Simulation summary

| Compound | Symmetry | Case | Method | Remark | ¹⁷O Fermi contact term [MHz] | Anisotropic ¹⁷O hyperfine coupling constant b (A∥ = a + 2b) [MHz] | ¹⁷O quadrupole coupling constant [MHz] | Spin density integrated over the atom's Voronoi cell [electrons] |
|---|---|---|---|---|---|---|---|---|
| polar orthorhombic HfO2 | #29 | O(i) defect, charge +1, spin 1/2, about C1 symmetry, nucleus: O with 3 Hf at 2.06 to 2.16 Å, 3.38 Å from the atom with the most spin | DD-PBE0 on HSE06 geometries | this charge is never the stable one; the electron may be partly the host's own | -4.30 | -4.21 | 1.82 | 0.023 |